DFT results

| compound | case | theory | ¹⁷O A_iso [MHz] | A_dip(¹⁷O) (A∥ = A_iso + 2A_dip) [MHz] | Voronoi spin population of the atom [electrons] |
|---|---|---|---|---|---|
| monoclinic HfO2 | Si atom occupying a Hf lattice site adjacent to a N interstitial defect (Si_Hf–N_i), charge +2, spin 1/2, about C1 symmetry, nucleus: O with 3 Hf at 2.05 to 2.13 Å, 2.51 Å from the atom with the most spin | DD-PBE0 on HSE06 geometries | -5.00 | -2.09 | 0.012 |